## monoclinic V₅S₈ [C2/m]
DFT-r2SCAN results
volumetric mass density: 3.76 g/cm3
energy relative to competing phases: -21 meV/atom
cohesion energy: 4.81 eV atom⁻¹
experimental value: density = 3.9 g/cm³ (single crystal, F2/m setting, measured density)

## In2GeTe [I-42d]
DFT-r2SCAN results
volumetric mass density: 5.45 g/cm3
energy relative to competing phases: -9 meV/atom
cohesion energy: 2.99 eV atom⁻¹

## cubic Fe₉Co₇ [Pm3̄m]
DFT-r2SCAN results
volumetric mass density: 8.30 g/cm3
energy relative to competing phases: -5 meV/atom
cohesion energy: 4.90 eV atom⁻¹
DOS(EF): 0.21 per eV per atom

## LaCu [Pnma]
DFT-r2SCAN results
volumetric mass density: 6.83 g/cm3
energy relative to competing phases: -9 meV/atom
cohesion energy: 4.08 eV atom⁻¹
DOS(EF): 0.55 per eV per atom

## Heusler Co2ZrSn [Fm-3m]
DFT-r2SCAN results
volumetric mass density: 8.87 g/cm3
energy relative to competing phases: -39 meV/atom
cohesion energy: 5.00 eV atom⁻¹
DOS(EF): 0.19 per eV per atom
experimental value: density = 8.99 g/cm³ (AlCu2Mn type, X-ray density)

## orthorhombic NiBi₃ [Pnma]
r2SCAN+rVV10 results
volumetric mass density: 10.90 g/cm3
energy relative to competing phases: 13 meV/atom
cohesion energy: 3.13 eV atom⁻¹
DOS(EF): 0.46 per eV per atom
experimental value: density = 10.9 g/cm³ (single crystal, X-ray density, X-ray diffraction)

## orthorhombic Li₂B₂S₅ [Cmcm]
DFT-r2SCAN results
volumetric mass density: 1.82 g/cm3
energy relative to competing phases: 5 meV/atom
cohesion energy: 4.18 eV atom⁻¹

## stannite Cu₂BeSnS₄
DFT-r2SCAN results
volumetric mass density: 4.34 g/cm3
energy relative to competing phases: 26 meV/atom
cohesion energy: 3.94 eV atom⁻¹

## Ca2LaO2(AsO4) [Cmc21], no spin
DFT-r2SCAN results
volumetric mass density: 4.40 g/cm3
cohesion energy: 5.68 eV atom⁻¹

## tetragonal Ta₅GaB₂ [I4/mcm]
DFT-r2SCAN results
volumetric mass density: 14.51 g/cm3
energy relative to competing phases: 19 meV/atom
cohesion energy: 7.40 eV atom⁻¹
DOS(EF): 0.41 per eV per atom

## orthorhombic LiSnVO₄ [Imma]
r2SCAN+U+rVV10 results
volumetric mass density: 5.00 g/cm3
energy relative to competing phases: 41 meV/atom

## ZrRhBi [F-43m]
DFT-r2SCAN results
volumetric mass density: 10.19 g/cm3
energy relative to competing phases: -235 meV/atom
cohesion energy: 5.31 eV atom⁻¹

## NiPdGe [P4/nmm]
DFT-r2SCAN results
volumetric mass density: 9.75 g/cm3
energy relative to competing phases: -45 meV/atom
cohesion energy: 4.65 eV atom⁻¹
DOS(EF): 0.15 per eV per atom
experimental value: density = 9.74 g/cm³ (PbFCl type, X-ray density, X-ray diffraction)

## tetragonal TaMoN [P4/nmm]
DFT-r2SCAN results
volumetric mass density: 13.06 g/cm3
energy relative to competing phases: 19 meV/atom
cohesion energy: 7.01 eV atom⁻¹
DOS(EF): 0.23 per eV per atom

## monoclinic LiNi₃AlO₅ [Cm]
r2SCAN+U results
volumetric mass density: 5.52 g/cm3
energy relative to competing phases: 34 meV/atom

## Fe2Co2Ge [R-3m]
DFT-r2SCAN results
volumetric mass density: 8.73 g/cm3
energy relative to competing phases: 11 meV/atom
cohesion energy: 4.70 eV atom⁻¹
DOS(EF): 0.28 per eV per atom

## tetragonal Sc₂Co [I4/mcm]
DFT-PBEsol results
volumetric mass density: 4.62 g/cm3
energy relative to competing phases: 18 meV/atom
DOS(EF): 1.22 per eV per atom

## tetragonal Mg₅TeS₄ [I4/mmm]
DFT-r2SCAN results
volumetric mass density: 3.21 g/cm3
energy relative to competing phases: 97 meV/atom
cohesion energy: 3.72 eV atom⁻¹

## distorted infinite-layer CaFeO₂
r2SCAN+U results
volumetric mass density: 4.15 g/cm3
energy relative to competing phases: 35 meV/atom

## tetragonal Zr₄WC₄ [I4/m]
DFT-r2SCAN results
volumetric mass density: 8.06 g/cm3
energy relative to competing phases: 133 meV/atom
cohesion energy: 7.56 eV atom⁻¹
DOS(EF): 0.38 per eV per atom

## SrInAl [C2/m]
DFT-r2SCAN results
volumetric mass density: 4.63 g/cm3
energy relative to competing phases: 15 meV/atom
cohesion energy: 3.04 eV atom⁻¹
DOS(EF): 0.24 per eV per atom

## cubic Mg₃NiO₄ [Pm3̄m]
r2SCAN+U results
volumetric mass density: 4.38 g/cm3
energy relative to competing phases: -5 meV/atom

## monoclinic BaLaF₅ [C2/c]
r2SCAN+rVV10 results
volumetric mass density: 5.43 g/cm3
energy relative to competing phases: 35 meV/atom
cohesion energy: 5.95 eV atom⁻¹

## cubic Y₃Ir₄Ge₁₃ [Pm3̄n]
DFT-r2SCAN results
volumetric mass density: 9.06 g/cm3
energy relative to competing phases: 56 meV/atom
cohesion energy: 5.07 eV atom⁻¹
DOS(EF): 0.34 per eV per atom